| Compound | Space group | Method | La-site bond distance averaged over the first neighbor shell [Å] |
|---|---|---|---|
| La3In2Ge4 | C2/m | r2SCAN | 3.305 |